First-principles data

r2SCAN+rVV10 shifted to the HSE06 gap predicts that the cesium uranium sulfide CsUS3 (Pm-3m) has a zero-frequency electronic refractive index of 2.84, an electronic dielectric constant of 8.06, an index of refraction n for 589 nm light of 2.78, an optical absorption edge at 1 μm⁻¹ (direct transitions only) of 1.54 eV, a computed offset of the absorption onset above the band gap of 0.00 eV and an optical absorption edge at 10 μm⁻¹ (direct transitions only) of 1.67 eV. r2SCAN shifted to the HSE06 gap predicts that CaSbF6 (R-3) has a zero-frequency electronic refractive index of 1.59, an electronic dielectric constant of 2.52, an index of refraction n for 589 nm light of 1.26, a birefringence in the long-wavelength limit of 0.027, a birefringence at a wavelength of 589 nm of 0.073 and an optical absorption edge at 1 μm⁻¹ (direct transitions only) of 1.70 eV.